formula, system, theory, remark, E_act (adsorbed reactants → TS) [eV], saddle-point energy relative to the reactant asymptote [eV], back-reaction barrier from the surface-bound products [eV], "overall kinetic barrier (largest E_later − E_earlier over all pairs of states, counting desorption) [eV]"
(10-10) surface of AlN with one NH2 group on each outermost aluminum atom and one hydrogen atom on each outermost nitrogen atom, "reaction N-AlMe2* + H → N-AlMe(CH2)* + H2 (hydrogen abstraction by a radical; following N-H* + AlMe3 → N-AlMe2* + CH4; the grafted Al is bonded to one N and one NH2 of the surface), simulation box cross-sectional area: 0.93 nm2", rev-vdW-DF2//r2SCAN+rVV10, not checked against measurements, 0.04, -0.03, 0.40, 0.04